DFT results

[rVV10] WSeTe, two-dimensional crystal: lattice constant a = 3.469 Å, mean distance to the nearest neighbour = 2.644 Å, height between the outermost atoms = 3.532 Å
[DFT (PBEsol)] HfGeSi4C6 [P3m1, trigonal], 2 + 2 superlattice: hole mass (harmonic mean over directions) = 0.640 m_e
[DFT (PBE)] Be8Cu2MgCd [P-4m2, tetragonal], 1 + 1 superlattice: density = 4.485 g/cm³, mean distance to the nearest neighbour = 2.317 Å, lattice constant a = 4.433 Å, lattice constant c = 6.328 Å, mean distance from Cd to its 16 nearest neighbours = 2.654 Å, mean distance from Mg to its 16 nearest neighbours = 2.623 Å
[MACE-MPA-0 (machine-learned potential)] MoWGe2Si2 [Amm2, orthorhombic], 1 + 1 superlattice: formation energy = -0.22 eV per atom
[PET-OMat-S (machine-learned potential)] SrCaCo2O4 [P4/mmm, tetragonal], 1 + 1 superlattice: shear modulus (Hill average) = 53.92 GPa, Young's modulus (Hill average) = 137.1 GPa, elastic constant C11 = 194.2 GPa, elastic constant C12 = 133.5 GPa, elastic constant C13 = 25.80 GPa, elastic constant C33 = 169.6 GPa
[PBE+D3] Mg2ZnCdO4 [P-4m2, tetragonal], 2 + 2 superlattice (remark: doubtful: it includes the strain energy of another functional's geometry): formation energy = -1.87 eV per atom
[DFT-LDA] vanadium disulfide, two-dimensional crystal, two layers, turned 180°, S over V (remark: doubtful): work function = 6.29 eV
[DFT (PBEsol)] HfTi [P-3m1, trigonal], 2 + 2 superlattice: density = 9.799 g/cm³, mean distance to the nearest neighbour = 2.887 Å, lattice constant a = 3.046 Å, lattice constant c = 9.549 Å, mean distance from Hf to its 12 nearest neighbours = 3.045 Å, mean distance from Ti to its 12 nearest neighbours = 2.966 Å
[DFT-LDA] manganese disulfide, two-dimensional crystal (remark: not the ground state): work function = 6.00 eV
[PBE0@PBE] AlGaN2 [P3m1, trigonal], 2 + 2 superlattice: calculated band gap = 4.77 eV
[DFT-LDA] BiAsSe2Te, two-dimensional crystal, two layers, parallel, Te over Se (remark: doubtful): ionization energy = 5.72 eV
[HSEsol] Bi2Te3, sheet, two layers, parallel, Te over Te: calculated smallest direct gap = 1.300 eV
[PBE+D3(BJ)] TaSeS [R3m, rhombohedral], 2 + 2 superlattice: density of states within about 0.4 eV of the Fermi level = 0.539 states/eV per atom
[DFT-LDA] Na2Bi2S3Te [Cm, monoclinic]: electron effective mass = 0.19 electron masses
[PBE+D3] wurtzite GaAs [P63mc]: calculated band gap = 0.62 eV; vs expt.: GaAs (phase not stated): band gap = 1.43 eV (low-temperature grown)
[r2SCAN+rVV10] HfSn3S8 [Cm, monoclinic] (remark: doubtful: it includes the strain energy of another functional's geometry): formation energy = -0.89 eV per atom